Compound  Symmetry  System  Theory  Electron affinity [eV]
AlAs2K2Na  Ibam, no. 72  (010) surface plane, 7.6-Å-thick slab  DFT-LDA  1.52